DFT results

r2SCAN+rVV10 predicts that a slab model of the orthorhombic Pca21 HfO₂ (111) surface (free-standing, 5 cation layers) (polar axis along c, under -1.5% biaxial strain, clean surfaces) (remark: the same calculation in HSE06 missed its lab check; the k-mesh can miss a band edge) has an ionization energy from the bulk VBM at the positive polar surface of 6.27 eV and a bulk-referenced ionization potential of the negatively polarized surface of 8.72 eV. r2SCAN+rVV10 predicts that a freestanding (101)-oriented rutile SnO₂ (P42/mnm) film 6 cation layers thick (adsorbate density 1 HCl/27 Å² on each face) (remark: not checked against measurements; sensitive to the arrangement of H; the k-mesh can miss a band edge) has a VBM depth below the mean vacuum level of the two faces of 8.20 eV, an electron affinity averaged over both surfaces of 6.27 eV and a calculated E_gap (counting any surface states) of 1.92 eV. r2SCAN+rVV10 gives a free-standing (112)-oriented anatase TiO₂ film (I41/amd, 6 cation layers thick) (top and bottom surfaces each with 1 × (3 O exchanged for 2 N) per 29 Å² cell) (remark: not checked against measurements; the k-mesh can miss a band edge) a VBM depth below the mean vacuum level of the two faces of 6.83 eV, an electron affinity averaged over both surfaces of 4.20 eV and a calculated E_gap (counting any surface states) of 2.63 eV. r2SCAN+rVV10 predicts that a slab model of the orthorhombic Pca21 ZrO₂ (001) surface (free-standing, 6 cation layers) (polar c axis, 27 Å² surface cell with 2 H₂O adsorbed per face and 1 H⁺ moved from the P+ face to the P− face) (remark: not checked against measurements; sensitive to the arrangement of H; the k-mesh can miss a band edge) has an ionization energy at the positive polar face of 6.04 eV, a VBM depth below the vacuum level of the negative polar face of 5.53 eV, an EA (positive polar face) of 1.72 eV, an electron affinity E_vac − EC on the side with negative bound polarization charge of 1.21 eV and a calculated E_gap (counting any surface states) of 4.32 eV.